Formula; Symmetry; Case; Method; Remark; Isotropic part of the ²⁹Si hyperfine tensor [MHz]; Anisotropic HF interaction constant b for ²⁹Si (defined by A∥ = a + 2b) [MHz]
3C-SiC; F-43m; Mo on Si's site, 3C polytype, charge 0, spin 1, about Td symmetry, nucleus: Si with 4 C at 1.88 to 1.89 Å, 5.34 Å from the atom with the most spin, mean of 12 alike; r2SCAN on HSE06 geometries; the isotropic part lacks core polarization; -0.99; -0.09
silicon-I; -; Pt-Li pair (Pt_Si–Li_i), charge -1, spin 1, about Cs symmetry, nucleus: Si with 4 Si at 2.35 to 2.37 Å, 3.72 Å from the atom with the most spin, mean of 2 alike; HSE06; "the ground state is unsure; sensitive to the k-mesh; rough, as it's sensitive to the k-mesh; the isotropic part lacks core polarization"; -17.3; -1.76